First-principles data

| crystal | space group | method | energy width ΔE of the hyperbolic window [eV] | mean imaginary part of the interband dielectric function from 800 to 2500 nm |
|---|---|---|---|---|
| Hf2ZrCu | P4/mmm | DFT-r2SCAN | 0.00 | 49 |